Simulation summary

r²SCAN gives Zn3Au4 in Im-3m an interband ε2 (3 eV) of 3.5 and an interband ε2 (5 eV) of 3.7.
r²SCAN+rVV10 predicts that Ca2AcPaSe6 in R3 has a formation energy of -2.0 eV/atom.
r²SCAN gives Cr5RhIr6 in Immm a states at the Fermi level per eV per atom of its element (Cr 3d) of 0.79, a states at the Fermi level per eV per atom of its element (Rh 4d) of 0.63 and a states at the Fermi level per eV per atom of its element (Ir 5d) of 0.67.
r²SCAN gives RhPdSr2O6 in C2/m a nearest neighbours (Rh–O) of 1.88 Å, a nearest neighbours (Pd–O) of 1.98 Å and a nearest neighbours (Sr–O) of 2.46 Å.
r²SCAN predicts that MnCo3 in Pmmn has a resistivity times mean free path along worst axis of 11.4 ×10⁻¹⁶ Ω m² and a spin polarisation of current of 61 %.
r²SCAN+rVV10 gives Ba6PSe2Br3 in C2/m a formation energy of -2.1 eV/atom.
r²SCAN gives Ti6Co2Rh in Immm a states at the Fermi level per eV per atom of its element (Ti 3d) of 0.95, a states at the Fermi level per eV per atom of its element (Co 3d) of 0.47 and a states at the Fermi level per eV per atom of its element (Rh 4d) of 0.17.
r²SCAN gives Ru2CoV in P4/mmm a states at the Fermi level per eV per atom of its element (V 3d) of 0.66, a states at the Fermi level per eV per atom of its element (Co 3d) of 0.90 and a states at the Fermi level per eV per atom of its element (Ru 4d) of 0.87.
r²SCAN predicts that Au5Ag7 in C2/m has a mean interband ε2 from 800 to 2500 nm of 25.
r²SCAN predicts that B2 CuPd in Pm-3m has a states at the Fermi level per eV per atom of its element (Pd 4d) of 0.50 and a states at the Fermi level per eV per atom of its element (Cu 3d) of 0.44.
r²SCAN gives TaTiAcO6 in C2 a quadrupole coupling size (Ta) of 648 MHz and a highest NQR line (Ta) of 133 MHz.
HSE predicts that zircon-type CrEuO4 has a calculated least direct gap of 0.92 eV.
r²SCAN predicts that Ta2ScC2 in C2/c has a formation energy of -0.7 eV/atom.
r²SCAN+U gives CrGaMgO4 in P4122 a field gradient Vzz (Mg) of -0.198 ×10²¹ V/m², a field gradient's asymmetry (Mg) of 0.77, a quadrupole coupling size (Mg) of 0.954 MHz, a highest NQR line (Mg) of 0.262 MHz, a field gradient Vzz (Ga) of -2.20 ×10²¹ V/m² and a field gradient's asymmetry (Ga) of 0.86.
r²SCAN gives CuCo2La in R3m a mean Bader charge (La) of 1.43 e, a mean Bader charge (Co) of -0.43 e and a mean Bader charge (Cu) of -0.56 e.
HSE predicts that URbTeSe in R3m has a calculated least direct gap of 1.08 eV.